First-principles data

## PdH/AlGaAs2(001) Schottky junction
r²SCAN results
γ_int: 0.22 J m-2

## ZrCu5 on O-terminated diamond(110)
r²SCAN results
γ_int: 0.03 J m-2

## Mo2S3/β-Ga2O3(001) Schottky junction
r²SCAN results
γ_int: 1.40 J m-2

## Pt2Ga3 on AlSb(110)
r²SCAN results
γ_int: 0.38 J m-2

## ZrRuSi/ZnO(0001) Schottky junction
r²SCAN results
γ_int: -2.19 J m-2

## ZrSi on SiGe(001)
r²SCAN results
γ_int: 1.66 J m-2

## MgRh/α-Ga2O3(0001) Schottky junction
r²SCAN results
γ_int: 0.31 J m-2

## Zr3Si2 on ZnTe(001)
r²SCAN results
γ_int: 0.29 J m-2

## La2Ni3/BP(110) Schottky junction
r²SCAN results
γ_int: -0.42 J m-2

## V3Pt/N-terminated diamond(001) Schottky junction
r²SCAN results
γ_int: 1.82 J m-2

## ZrSi/Si(001) Schottky junction, with segregated Ca
r²SCAN results
γ_int: 1.32 J m-2

## Hf on CdZnTe2(001)
r²SCAN results
γ_int: 0.21 J m-2

## Zr2Rh on Ge(110)
r²SCAN results
γ_int: -0.14 J m-2

## Pb/Si(110) Schottky junction
r²SCAN results
γ_int: 0.84 J m-2

## YZn/SiGe(001) Schottky junction
r²SCAN results
γ_int: -0.63 J m-2

## TiAl2/diamond(110) Schottky junction
r²SCAN results
γ_int: 3.08 J m-2

## ReSi on InAs(110)
r²SCAN results
γ_int: 1.73 J m-2

## HfB2/4H-SiC(0001) Schottky junction
r²SCAN results
γ_int: 1.59 J m-2

## CoSi/β-Ga2O3(100) Schottky junction
r²SCAN results
γ_int: 1.95 J m-2

## ScPt3 on diamond(001)
r²SCAN results
γ_int: 4.36 J m-2

## PdCoO2 on AlGaN2(000-1)
r²SCAN results
γ_int: -2.75 J m-2

## ScNi5 on 4H-SiC(000-1)
r²SCAN results
γ_int: 0.68 J m-2

## NiP3/GaN(10-10) Schottky junction
r²SCAN results
γ_int: 1.52 J m-2

## Ca5Sb3/ZnO(000-1) Schottky junction
r²SCAN results
γ_int: -1.09 J m-2